Simulation summary

Au (Fm-3m), C trapped at a vacancy / RPBE on rescaled r²SCAN geometries (remark: not checked against measurements) / log10 of the vacancy-to-host-atom ratio at which half of the carbon is trapped at 100 °C -3.2 / log10 of the vacancy-to-host-atom ratio at which half of the carbon is trapped at 400 °C -2.1 / log10 of the vacancy-to-host-atom ratio at which half of the carbon is trapped at 800 °C -1.6